Computed values

P_O in a sheet of sodium hydroxide (NaOH) (P doping level: 25%) was studied in PBE (remark: doubtful), where its vacuum work function equals 4.60 eV.
In the lab, undoped GaInO3 (β-Ga2O3 type, C2/m) shows a band gap of 3.3 eV (approximate). Within PBE+D3(BJ), F_O (site 3 of 3) in monoclinic GaInO₃ [C2/m, no. 12] (F doping level: 8.33%) is found to have a calculated max. energy gap near EF of 1.276 eV and a calculated highest occupied to lowest unoccupied eigenvalue gap of 0.000 eV.
PdPtTe₂Se₂ [Pm, no. 6] was studied in optB88-vdW (remark: without LO-TO splitting), where its highest optical phonon frequency at Γ equals 195 cm-1.
A (112̄0) slab of bismuth antimonide (BiSb) [R3m, no. 160] (d_slab = 11.1 Å) was studied in LAK, where its ionization energy equals 4.36 eV.
Within AM05, a neutral Tl-on-Cr antisite in Cr2Tl [I4/mmm] (27-atom cell, Tl-rich) (remark: doubtful: it includes the strain energy of another functional's geometry) is found to have an E_f of 3.28 eV.
Si2GeC [P-4m2] was studied in rSCAN (remark: doubtful: it includes the strain energy of another functional's geometry), where its alloy formation enthalpy from the F4̄3m parent compounds SiGe and SiC equals 464.9 meV per atom.
Within PBE+D3(BJ), an ultrathin sheet of SbScSe₂Te [R3m, no. 160] (2 monolayers) (remark: doubtful) is found to have a vacuum work function of 3.83 eV.
Pt_Li in VMgLiO₄ [Cmcm, no. 63] (substituted fraction x = 1/4) was studied in PBE, where its net magnetic moment of the simulation cell (spin only) equals 1 Bohr magnetons and its max. atomic spin moment ms equals 0.303 Bohr magnetons.